According to HSE06 on r2SCAN geometries, an O atom (bonded to 1 In and 2 Ga; 2.93 Å from the defect) at an O vacancy (charge +2; the missing O was bonded to 2 In and 2 Zn; nearest metals Zn at 2.2 Å, Zn at 2.4 Å, In at 2.5 Å, In at 2.7 Å and Ga at 2.9 Å) in amorphous In-Ga-Zn-O (In:Ga:Zn = 2:1:1) (remark: such values missed their lab check; a learned potential made the glass; includes a lasting rearrangement of the glass; the sign means little, as η is near 1) has a ¹⁷O quadrupole coupling constant (C_Q) of 4.92 MHz.
According to r²SCAN, an O atom (bonded to 2 In and 2 Zn at 1.87 to 2.22 Å) in melt-quenched amorphous InGaZnO₄ (quench rate 270 K/ps) (non-defective cell, melt-quench realization 3) (remark: such values missed their lab check; a learned potential made the glass) has a ¹⁷O quadrupole coupling constant (C_Q) of -1.80 MHz and an electric-field-gradient (EFG) asymmetry η of 0.43.
According to LAK on r2SCAN geometries, an O atom (bonded to 1 In and 3 Zn at 1.94 to 2.06 Å) in amorphous In-Ga-Zn-O (In:Ga:Zn = 1:1:2) (non-defective cell, melt-quench realization 3) (remark: such values missed their lab check; a learned potential made the glass; the sign means little, as η is near 1) has a ¹⁷O quadrupole coupling constant (C_Q) of 2.36 MHz.
At the HSE06 on r2SCAN geometries level, an O atom (bonded to 1 In, 1 Ga and 1 Zn; 3.67 Å from the defect) at an O vacancy (charge 0; the missing O was bonded to 4 Zn; nearest metals Zn at 1.7 Å, Zn at 1.8 Å, Zn at 2.0 Å, Zn at 2.1 Å and Zn at 2.8 Å) in amorphous In-Ga-Zn-O (In:Ga:Zn = 1:1:4) (remark: such values missed their lab check; a learned potential made the glass; the sign means little, as η is near 1) shows a ¹⁷O quadrupole coupling constant (C_Q) of 4.46 MHz.